Cu2CoSiO5 [C2/m] by r2SCANh -> magnetization M 0.00 μ_B/atom
orthorhombic Bi1 Ga1 O3 [Pcca, no. 54] by DFT (r2SCAN) -> κ_lat along the a axis at room temperature from the phonon Boltzmann equation in r2SCAN 4.00 W/mK, component of the lattice thermal conductivity tensor along b at room temperature (DFT-r2SCAN, BTE) 3.07 W/mK, lattice thermal conductivity along [001] at room temperature obtained by solving the BTE with r2SCAN force constants 1.88 W/mK, phonon mean free path at which the normalized cumulative κ_L reaches 0.5 (BTE with r2SCAN, T = 300 K) 12.7 nm, average LTC at room temperature excluding isotope scattering, from r2SCAN Boltzmann transport calculations 2.99 W/mK, relative weight of four-phonon processes in the scattering of heat-conducting phonons at room temperature (r2SCAN Boltzmann transport) 12.5 %
anticotunnite Rb2S by an independent-particle absorption spectrum (r2SCAN, shifted to HSE06's gap) -> photovoltaic efficiency limit for an absorber thickness of 50 nm 0.6 %, computed blueshift of the optical absorption onset from the electronic band gap 0.24 eV
LN-type ZnTiO3 by AMSET without the carriers' screening of phonons (r2SCAN's bands fitted to HSE06's, with spin-orbit coupling) -> hole mobility at room temperature (AMSET) 10 cm²/(V s), AMSET power factor S²σ at optimal hole doping at room temperature 5.8 μW/(cm K²), Seebeck coefficient calculated with AMSET at room temperature and a hole concentration of 10¹⁹ cm⁻³ 416 μV K⁻¹, ZT_max (p-type, T = 300 K, κ_ph assumed) 0.17, hole drift mobility along the second-best axis at room temperature from AMSET 12 cm²/(V s), 1/τ_POP (holes, pure crystal, 300 K) 62.8 per ps
monoclinic Mo1 O5 P1 [Cc, no. 9] by r2SCAN+U with the gap of HSE06, with independent particles -> film extinction coefficient at 365 nm 0.05, film refractive index at 365 nm 2.26
orthorhombic Co3 Fe1 Ge1 [Cmcm, no. 63] by DFT (r2SCAN) -> volume per atom 11.4 Å3/atom
rhombohedral ordered Hf0.2Zr0.8C [R-3m, no. 166] by DFT (r2SCAN) -> magnetization M 0.00 μ_B/atom
orthorhombic Fe1 Si2 [Cmce, no. 64] by Boltzmann equation in r2SCAN -> ratio of coherence conductivity κ_c to total lattice thermal conductivity κ_L at room temperature (BTE with the r2SCAN functional) 3.00 %, κ_L,max/κ_L,min (r2SCAN, 300 K) 1.02, smallest principal value of the lattice thermal conductivity tensor at room temperature calculated with the r²SCAN functional 26.59 W/mK, r2SCAN average phonon linewidth-to-frequency ratio at room temperature 0.3 %, average lattice thermal conductivity at room temperature from the Boltzmann transport equation with r2SCAN 26.91 W/mK [measured: thermal conductivity 4 W/(m K) (β, 300 K, lattice part, n-type)]
rhombohedral Al1 Ge1 Se1 [R-3m, no. 166] by r2SCAN+rVV10 -> volume per atom 24.2 Å3/atom
monoclinic Br4 Cs1 Nb1 S1 [C2, no. 5] by DFT (r2SCAN) -> ε_∞ 3.70, lowest Γ-point optical vibrational wavenumber 38 cm^-1, wavenumber of the highest vibrational mode at the Brillouin zone center with TO–LO splitting 544 cm^-1
monoclinic Ba1 S4 Sn3 [Pm, no. 6] by PBEsol, with HSE06's band energies -> ρ_acoustic/ρ_total for holes, to the nearest 5% 5 %, momentum relaxation time τ_m for holes 13 fs, μ_p along the axis of maximum hole mobility, from full matrix elements 65 cm²/(V s), abs(S) at n_h = 10¹⁸ cm⁻³ (same model) 450 μV K⁻¹, valence-band DOS mass m*_DOS based on HSE06 band energies 0.96 mₑ, p-type weighted mobility μ_p(m_d*/m_0)^(3/2) 40 cm²/(V s)
triclinic ordered CuIn0.5Ga0.5Se0.5S1.5 [P1, no. 1], temperature: 600, bands: hse06, doping: 19 by Boltzmann transport with scattering in proportion to the density of states (r2SCAN's bands fitted to HSE06's, with spin-orbit coupling) -> S (n_e = 10¹⁹ cm⁻³, T = 600 K, τ⁻¹ ∝ DOS) -118 μV K⁻¹, thermopower at 600 K for 10¹⁹ cm⁻³ hole doping with a scattering rate proportional to the density of states 375 μV K⁻¹
monoclinic ordered K0.8Li0.2NbO3 [Pm, no. 6], (10-5)-oriented surface by DFT (r2SCAN) (remark: may be polar) -> specific surface energy 0.65 J/m^2
Be2Sn2SbP3 [C2] by r2SCAN+rVV10 -> formation energy from the elements -0.19 eV atom⁻¹
CuGaTeS [Cc], (221) surface by r2SCAN+rVV10 -> specific surface energy 0.59 J/m^2
BeGeP2 [I-42d] by AMSET without the carriers' screening of phonons (r2SCAN's bands fitted to HSE06's, with spin-orbit coupling) -> μ_n at 600 K from AMSET 165 cm²/(V s), AMSET power factor at 600 K and optimal electron doping 39.7 μW/(cm K²), Seebeck coefficient calculated with AMSET at 600 K and an electron concentration of 10¹⁹ cm⁻³ -365 μV K⁻¹, zT_max (n-type, 600 K, assumed κ_lat) 1.07, electron mobility μ_e at 600 K along the second-highest-mobility axis (AMSET) 198 cm²/(V s), electron POP scattering rate at 600 K (undoped crystal) 21.2 per ps
hexagonal In1 Sc2 Se1 [P63/mmc, no. 194] by r2SCAN with the coupling to phonons -> Sommerfeld coefficient γ (r2SCAN, SOC-corrected where applicable) 10.88 mJ/(mol K²)
monoclinic Ge1 O5 Sr1 Ti1 [P21/c, no. 14] by strained cells' levels (r2SCAN, without spin-orbit coupling) -> deformation potential constant for holes 1.4 eV
orthorhombic B3 Co1 V1 [Cmcm, no. 63], (010)-oriented surface, no spin by DFT (r2SCAN) -> work function Φ 5.08 eV
pilsenite (Bi4Te3) [R-3m, no. 166] by DFT-LDA -> modulus of elasticity in shear 26 GPa, modulus of elasticity 64 GPa
La3Al4Si6 [P-3m1] by DFT (r2SCAN) -> volume per atom 21.8 Å3/atom
monoclinic Ba2 Sn1 Te3 [C2/m, no. 12] by hybrid DFT (HSE06) -> computed E_g^dir 2.31 eV
tetragonal Cu1 Nb1 Zr1 [P4/nmm, no. 129] by DFT (r2SCAN) -> modulus of elasticity in shear 48 GPa, modulus of elasticity 130 GPa
tetragonal Cr1 O6 Sb1 Ti1 [P42nm, no. 102] by r2SCAN+U -> D_calc 5.47 g cm⁻³, E_hull (compound itself excluded from the hull) 2 meV per atom
orthorhombic Ba6 Pt2 Rh1 [Pnnm, no. 58] by isotropic Eliashberg theory in r2SCAN -> r2SCAN superconducting transition temperature from isotropic Eliashberg theory 0.0 K
tetragonal C2 Ta1 Ti1 [P4/mmm, no. 123], (110)-oriented surface by DFT (r2SCAN) -> specific surface energy 1.68 J/m^2
tetragonal Ga1 Ge1 Mn1 [P4/nmm, no. 129], (111)-oriented surface by DFT (r2SCAN) -> specific surface energy 0.93 J/m^2
tetragonal ordered ZnSe0.5S0.5 [P-4m2, no. 115] by r2SCAN, quasi-harmonic to first order -> r2SCAN-calculated average linear thermal expansivity at room temperature 7.7 ppm/K, average linear thermal expansion coefficient from 300 to 1000 K calculated with r2SCAN 8.3 ppm/K, average Grüneisen parameter at room temperature (r2SCAN) 0.89, isochoric temperature derivative of pressure at room temperature from r2SCAN 1.62 MPa/K
monoclinic Ag1 Rh1 Te4 [P21/c, no. 14] by DFT (r2SCAN) -> volume per atom 25.6 Å3/atom
Sc3Ni4Si4 [Immm] by r2SCAN with the coupling to phonons -> Sommerfeld coefficient γ (r2SCAN, SOC-corrected where applicable) 13.46 mJ/(mol K²)
orthorhombic Se1 Si1 [Cmc21, no. 36] by r2SCAN+D4 -> κ_lat along the highest-conductivity axis (T = 300 K, r2SCAN+rVV10) 15.1 W/mK
hexagonal As1 Pd2 Te1 [P-6m2, no. 187], element: Te by r2SCAN, harmonic -> lowest zone-center optical phonon frequency from r2SCAN (imaginary modes shown as negative) 81 cm^-1, highest Γ-point phonon frequency without LO-TO splitting (r2SCAN) 185 cm^-1, lowest cell-doubling phonon frequency (r2SCAN, negative if imaginary) 30 cm^-1, wavenumber of the largest imaginary mode at the r²SCAN level (written as negative, 0 if absent) 0 cm^-1, r²SCAN maximum phonon frequency ω_max 200 cm^-1, mean phonon wavenumber at the r²SCAN level 110 cm^-1